Simulation summary

DFT-PBEsol run on isolated Ru adatom on Cu(100) with 25% Co in the top layer (remark: the added element's arrangement is assumed) finished: energy change on exchange with a surface atom = -0.689 eV
DFT-PBEsol run on a single In adatom on Rh(110) finished: energy change on exchange with a surface atom = 0.366 eV